First-principles data

| formula | symmetry | case | functional | remark | result |
|---|---|---|---|---|---|
| CuGe3As4 | Pmn21 | (010)-oriented surface, film thickness 13.3 Å | HSE06 | - | calculated band gap 0.00 eV |
| As3Se4 | C2/m | - | rev-vdW-DF2 | - | N(E) within ~0.4 eV of EF 0.202 states/eV per atom |
| Ca2SnGeSe4 | P2/m | neutral vacancy on the Se sublattice (next to 3 Ca, 2 Ge and 1 Sn), 32-atom cell, μi = μi(pure element) | PBEsol | - | formation energy 3.02 eV |
| Sc2RhGa8 | Cmmm | neutral vacancy on the Ga sublattice (site 2 of 3), 33 atoms per supercell | r2SCAN | - | N(E) within ~0.4 eV of EF 0.325 states/eV per atom |
| Y3Ru3Ga8 | C2/m | neutral native Ga interstitial, 28 atoms per supercell | r²SCAN+SOC | - | N(E) within ~0.4 eV of EF 0.457 states/eV per atom |
| Al2Te5 | Cmc21 | - | evGW0@r²SCAN | - | calculated band gap 1.78 eV |
| Hg2Mg3Se3Te2 | Cm | - | mTASK | - | median optical excitation energy 6.746 eV |
| CaYCuTe3 | P21/m | - | PBEsol | - | softest optical mode frequency at q = 0 (negative if unstable) 37.53 cm⁻¹ |
| RuSbAs | P21/c | (001)-oriented surface, film thickness 11.4 Å | r2SCAN | - | mean nearest-neighbour distance 2.490 Å; z_max − z_min of the slab's atomic positions 10.71 Å; minimum distance between any two atoms 2.351 Å |
| LiVF4 | Cmmm | (100)-oriented surface, film thickness 9.6 Å | rMS-RPBEl | - | N(E) within ~0.2 eV of EF 0.311 states/eV per atom; spin polarization around the Fermi energy 100 %; maximum local spin moment 2.066 μ_B |
| MnPd2In | Fm-3m | Mg substituting for Mn, 1 in 8 | r2SCAN | - | lattice parameter along the a axis 6.383 Å; ⟨d⟩ from the doped site to its 8 NNs 2.779 Å; relative change in volume per atom 0.342 % |
| SrAl2As2 | R-3m | neutral Al interstitial, 35-atom cell | LAK | - | calculated widest DOS gap near the Fermi level EF 0.493 eV; calculated HOMO-LUMO energy gap ΔEHL 0.000 eV |
| Ba2ScRuO6 | Fm-3m | La substituting for Ba, 1 in 6 | PBEsol+DMFT | not the ground state | maximum long-time d-shell magnetic moment in the paramagnetic phase 2.377 μ_B; largest instantaneous d-electron local moment 2.686 μ_B |
| NiSe | P-3m1 | two-dimensional crystal, 2-layer | HSE06 | - | N(E) within ~0.2 eV of EF 0.557 states/eV per atom |
| PtPdCu6 | P4/mmm | neutral vacancy on the Pt sublattice, 32-atom cell, μi = μi(pure element) | HSE06 | doubtful: it includes the strain energy of another functional's geometry | formation energy 1.82 eV |
| orthorhombic CaSnO3 | - | (100)-oriented surface, film thickness 11.4 Å | rigid-ion Morse (force field) | - | surface formation energy 1.85 J/m2 |
| ordered InAs0.4Sb0.6 | C2/m | neutral Sb-on-In antisite defect (site 3 of 3), 30 atoms per supercell | PBEsol | - | average nearest-neighbor outward relaxation at the defect site 0.014 Å; displacement d_max of the most displaced host atom 0.053 Å |
| Al4SeS3Te2 | Cm | - | PET-OMAD-S+D3(BJ) (machine-learned potential) | - | incompressibility 29 GPa |
| Cu11Al | P-62m | - | r2SCAN | - | calculated band gap 0.00 eV |
| delafossite LaCuO2 | R-3m | vanadium atom occupying a Cu lattice site, site fraction 1/8 | PBEsol | - | substitution energy E_sub 0.47 eV |
| Hf2TiN3 | P21/m | - | PET-OMAD-S (machine-learned potential) | - | average volume per atom 10.7 A^3/atom |
| FeAu4 | - | slab model of the (101) surface, roughly 8 Å in thickness, corresponding to a {551} face of the cubic parent | HSE06 | - | electron work function 4.87 eV |
| LaCoSb2 | P4/nmm | (101)-oriented surface, film thickness 8.0 Å | HSE06 | - | net spin moment 0.48 μ_B/atom |
| Ba2SrBr6 | P31m | neutral native Ba interstitial, 27-atom cell, μi = μi(pure element) | vdW-DF-cx | doubtful | formation energy 2.40 eV |
| TaMo3Se7Te | P3m1 | - | r²SCAN+rVV10 | - | N(E) within ~0.4 eV of EF 0.230 states/eV per atom |
| Ta2NbGaN | Cmc21 | - | HSE06 | - | N(E) within ~0.4 eV of EF 0.340 states/eV per atom; energy relative to the composition-weighted average of Ta3GaN and Nb3GaN in their Cmcm forms -5.940 meV per atom |
| CaYSe2F | P4/nmm | (100)-oriented surface, film thickness 5.9 Å | BEEF-vdW | doubtful: the cell's symmetry or starting geometry may have kept it from a lower structure | IP 4.92 eV |
| Pd2BiO4 | P-1 | Pb substituting for Bi, 1 in 4 | HSE06 | doubtful: a missing or small moment may come from starting with too little spin, or none | N(E) within ~0.4 eV of EF 0.088 states/eV per atom |
| Mn2Fe3Pt2Ni3 | P4mm | (110)-oriented surface, film thickness 3.7 Å | HSEsol | not the ground state; doubtful: it includes the strain energy of another functional's geometry | surface formation energy 2.06 J/m2 |
| MgLaNi2Ga2 | P-3m1 | neutral vacancy on the Ga sublattice, 24-atom cell, μi = μi(pure element) | r2SCAN | - | formation energy 2.38 eV |
| KNbO3 | Amm2 | Zr atom occupying a Nb lattice site, site fraction 1/8 | r²SCAN+D3(BJ)-ATM | - | substitution energy E_sub 0.50 eV |
| La3Ni8Au | Cm | neutral La vacancy (next to 4 La and 12 Ni), 36-atom cell, from the pure elements | r2SCAN | - | formation energy 1.27 eV |